First-principles data

NiPS [Pca2₁, no. 29] by BLYP => density of states within about 0.4 eV of the Fermi level 0.572 states/eV per atom
Ag₂CuIn [C2/m, no. 12] by r²SCAN => density of states within about 0.4 eV of the Fermi level 0.286 states/eV per atom
B2 RhIn, Ni substituting for Rh (Ni_Rh), x_Ni = 6.25% by mTASK => density of states within about 0.4 eV of the Fermi level 0.471 states/eV per atom
Nb₂F₅ [Im3̄m, no. 229], neutral Nb vacancy (V_Nb), 42-atom supercell by HSE06 (remark: doubtful: the average over energy may be far from the value at the Fermi level itself, and can even change the other way) => density of states within about 0.4 eV of the Fermi level 0.199 states/eV per atom